DFT results

Within HSE06 on r²SCAN+rVV10 geometries, layered hexagonal (held flat) GaN with Mg on 8.33% of the cation sites and Ta on 4.17% of the cation sites (stress-free, one quasi-random Ga42Mg4Ta2N48 cell) (remark: this method missed its lab check) is found to have a calculated E_gap (counting any defect levels) of 2.66 eV.

polar orthorhombic (Pca21) HfO2 with Lu on 6.25% of the cation sites and compensating vacancies on 1.56% of the O sites ((111) film at 0% biaxial strain, one quasi-random Hf30Lu2O63 cell, uniform polarization reversal through the tetragonal structure) was studied in HSE06 on r²SCAN+rVV10 geometries, where its calculated E_gap (at the transition state) equals 5.51 eV.